Calculated properties

When Br8Hg2KSe [No. 2] is calculated with r2SCAN+rVV10, the electron mass (at 8° from [110]) is 1.6 m_e, the electron mass (at 13° from [1−10]) is 5.0 m_e and the electron mass (at 3° from the normal to the ab plane) is 20 m_e.

When Co2Pd9Pt [No. 123] is calculated with r²SCAN, the states at the Fermi level per eV per atom of its element (Co 3d) is 0.75, the states at the Fermi level per eV per atom of its element (Pd 4d) is 0.89 and the states at the Fermi level per eV per atom of its element (Pt 5d) is 1.18.

When BeHfS5Sr2 [No. 36] is calculated with r²SCAN, the volume is 22.1 Å³/atom.

We ran r²SCAN on CaPtCuSi2 [I-4m2] and found that its interband ε2 (0.5 eV) is 52, its interband ε2 (0.75 eV) is 32, its interband ε2 (1 eV) is 27, its interband ε2 (1.25 eV) is 20, its interband ε2 (1.5 eV) is 12 and its interband ε2 (2 eV) is 9.3.

We ran r²SCAN on CsV2O4(IO3)3 [Ima2] and found that its distance to the next valence band is 0.00 eV.

When CdO12Pu4 [No. 12] is calculated with r²SCAN, the volume is 16.5 Å³/atom.

We ran r²SCAN on PtCuAu [I4mm] and found that its interband ε2 (0.5 eV) is 24, its interband ε2 (0.75 eV) is 21, its interband ε2 (1 eV) is 25, its interband ε2 (1.25 eV) is 23, its interband ε2 (1.5 eV) is 23 and its interband ε2 (2 eV) is 18.

When La6PdZn5 [No. 65] is calculated with r²SCAN, the interband ε2 (0.5 eV) is 82, the interband ε2 (0.75 eV) is 41, the interband ε2 (1 eV) is 29, the interband ε2 (1.25 eV) is 28, the interband ε2 (1.5 eV) is 25 and the interband ε2 (2 eV) is 20.

We ran HSE on thallous arsenate [No. 173] and found that its calculated band gap is 3.38 eV.

When NpS6Sr2Zr [No. 14] is calculated with r2SCAN+rVV10, the energy above hull is 24 meV/atom, the cohesive energy is 5.42 eV/atom, the density is 4.67 g/cm³ and the formation energy with spin-orbit coupling is -2.099 eV/atom.

When GePd5 [No. 12] is calculated with r²SCAN, the electrons per atom (filled shells, Pd 4d) is 9.3, the band centre from the Fermi level (filled shells, Pd 4d) is -2.66 eV, the electrons per atom (filled shells, Ge 4s) is 1.4, the band centre from the Fermi level (filled shells, Ge 4s) is -9.46 eV, the electrons per atom (filled shells, Ge 4p) is 2.6 and the band centre from the Fermi level (filled shells, Ge 4p) is -4.39 eV.

We ran r²SCAN on Hf3InN2 [No. 194] and found that its states at the Fermi level is 0.39 per eV per atom.

When Ca8GaAl2 [C2/m] is calculated with r²SCAN, the electrons per atom (filled shells, Ga 4s) is 1.6, the band centre from the Fermi level (filled shells, Ga 4s) is -5.87 eV, the electrons per atom (filled shells, Ga 4p) is 3.8, the band centre from the Fermi level (filled shells, Ga 4p) is -1.19 eV, the electrons per atom (filled shells, Al 3p) is 3.8 and the band centre from the Fermi level (filled shells, Al 3p) is -1.15 eV.

In the lab, ZnSe0.5Te0.5 (alloy, F-43m) shows a band gap of 2.3 eV. We ran HSE on SeTeZn2 [No. 115] and found that its calculated least direct gap is 1.99 eV, its calculated band gap with spin-orbit coupling is 1.73 eV and its calculated least direct gap with spin-orbit coupling is 1.73 eV.

We ran r2SCAN+U on Ce2O2IBr [P4mm] and found that its field gradient Vzz (O) is -0.68 ×10²¹ V/m², its field gradient's asymmetry (O) is 0.04, its quadrupole coupling size (O) is 0.423 MHz, its highest NQR line (O) is 0.127 MHz, its field gradient Vzz (I) is 1.58 ×10²¹ V/m² and its field gradient's asymmetry (I) is 0.52.

We ran r²SCAN on ScTiZn2 [No. 123] and found that its volume is 16.9 Å³/atom.

When Na2NiO10Si4 [No. 2] is calculated with r2SCAN+U, the site moments (Ni) is 1.71 μB.

When AsMgO6Sb [No. 163] is calculated with r²SCAN, the electron effective mass is 0.36 m_e.

We ran r²SCAN on NZr4 [No. 64] and found that its mean Bader charge (Zr) is 0.49 e and its mean Bader charge (N) is -1.98 e.

We ran r2SCAN+U+rVV10 on Cl6CsUV [No. 149] and found that its sizes of spin moments (with spin-orbit coupling, U) is 2.52 μB, its sizes of spin moments (with spin-orbit coupling, V) is 2.48 μB and its net spin moment (with spin-orbit coupling) is 0.13 μB per formula unit.

We ran r2SCAN+rVV10 on AsLa4RhTe2 [No. 10] and found that its nearest neighbours (La–Rh) is 2.81 Å, its nearest neighbours (La–As) is 3.00 Å and its nearest neighbours (La–Te) is 3.24 Å.

We ran r2SCAN shifted to the HSE06 gap on NaBa4B10O18BrF2 [P21/c] and found that its refractive index at long wavelengths is 1.66, its electronic permittivity is 2.76, its refractive index at 589 nm is 1.68, its birefringence at long wavelengths is 0.012, its birefringence at 589 nm is 0.012 and its Abbe number is 67.

We ran r²SCAN on Cs2BaPb4 [Cmcm] and found that its volume is 46.7 Å³/atom.

When Na5AuAs2 [R-3m] is calculated with r2SCAN shifted to the HSE06 gap, the refractive index at long wavelengths is 2.81, the electronic permittivity is 7.88, the refractive index at 589 nm is 3.80, the birefringence at long wavelengths is 0.867, the birefringence at 589 nm is 2.270 and the onset of direct absorption at 1 per μm is 1.57 eV.

We ran r²SCAN on 99Ru Mössbauer spectroscopy of LaMg2Ru [No. 62] and found that its isomer shift against Ru metal (Ru) is -0.31 mm/s, its quadrupole coupling (Ru) is 1.12 mm/s, its field gradient Vzz (Ru) is 14.5 ×10²¹ V/m² and its field gradient's asymmetry (Ru) is 0.18.

We ran r²SCAN on Hf2Rh3Zr [No. 123] and found that its interband ε2 (3 eV) is 9.5 and its interband ε2 (5 eV) is 13.

We ran r²SCAN on Co5La12Sn [No. 71] and found that its mean Bader basin volume (La) is 28.6 Å³, its mean Bader basin volume (Co) is 23.9 Å³ and its mean Bader basin volume (Sn) is 44.7 Å³.

When F8Sr2Zr [No. 12] is calculated with r²SCAN, the quadrupole coupling size (Zr) is 55.3 MHz and the highest NQR line (Zr) is 15.4 MHz.

When BIr2Mg2Sr [No. 123] is calculated with r²SCAN, the resistivity times mean free path along worst axis is 18.3 ×10⁻¹⁶ Ω m².

When IrP2Ti6 [No. 189] is calculated with r²SCAN, the bulk modulus is 156 GPa.

We ran r²SCAN on CCl2N2SrYb [No. 8] and found that its field gradient Vzz (Sr) is 2.17 ×10²¹ V/m², its field gradient's asymmetry (Sr) is 0.07, its quadrupole coupling size (Sr) is 16.0 MHz, its highest NQR line (Sr) is 2.67 MHz, its field gradient Vzz (Yb) is 7.46 ×10²¹ V/m² and its field gradient's asymmetry (Yb) is 0.59.

We ran r²SCAN on GaGePt4Sc2 [No. 38] and found that its quadrupole coupling size (Ge) is 30.0 MHz and its highest NQR line (Ge) is 4.91 MHz.